Computed values

A surface Co atom (bonded to 9 Co, and to Ti of the adsorbate; 0.2 Å below the adsorbate-free surface's top heavy atom) beside intact adsorbed TiCl4 on pristine cobalt (0001) substrate (coverage 1.19 per nm²) was studied in r²SCAN on r²SCAN+rVV10 geometries, where its atoms-in-molecules (AIM) charge on Co in the ground state equals -0.41 e, its final-state partial charge on Co from Bader analysis, including the charge of the core hole equals -0.43 e, its local spin moment ms(Co) in the ground state equals 1.30 μ_B and its Co atomic spin moment (core-hole state) equals 0.20 μ_B.